DFT results

[DD-PBE0 on HSE06 geometries] GaN, magnesium on the gallium site, charge 0, spin 1/2, about C1 symmetry, nucleus: Ga with 4 N at 1.91 to 1.96 Å, 3.8 Å from the atom with the most spin, mean of 2 alike (remark: may not be the lowest state of this charge; the cell is far too small for this state; the isotropic part lacks core polarization): A_iso(⁶⁹Ga) = -21.7 MHz, Ga-69 dipolar hyperfine constant A_dip (A∥ = A_iso + 2A_dip) = 1.14 MHz
[HSE] β-Ga2O3 (space group C2/m), oxygen–oxygen defect pair (O_i–O_i), charge +1, spin 1/2, about C1 symmetry, nucleus: Ga with 6 O at 1.91 to 2.04 Å, 2.02 Å from the atom with the most spin (remark: this charge is never the stable one; the isotropic part lacks core polarization): A_iso(⁶⁹Ga) = -31.8 MHz, Ga-69 dipolar hyperfine constant A_dip (A∥ = A_iso + 2A_dip) = 1.61 MHz
[r2SCAN on HSE06 geometries] InGaZnO4 (space group P2/m), interstitial Ga, Ga and Zn ordered in rows, charge +2, spin 1/2, about Cs symmetry, nucleus: Ga with 5 O at 1.86 to 2.03 Å, 4.85 Å from the atom with the most spin (remark: this charge is never the stable one; the isotropic part lacks core polarization; in a test radical the isotropic part was over 25% off the all-electron value): A_iso(⁶⁹Ga) = 60.3 MHz, Ga-69 dipolar hyperfine constant A_dip (A∥ = A_iso + 2A_dip) = 0.98 MHz
[r2SCAN on HSE06 geometries] GaAs, oxygen on the arsenic site, charge 0, spin 1/2, about C3v symmetry, nucleus: Ga with 3 As at 2.46 Å, with the most spin (remark: this charge is never the stable one; the isotropic part lacks core polarization; in a test radical the isotropic part was over 25% off the all-electron value): A_iso(⁶⁹Ga) = 1667 MHz, Ga-69 dipolar hyperfine constant A_dip (A∥ = A_iso + 2A_dip) = 75.8 MHz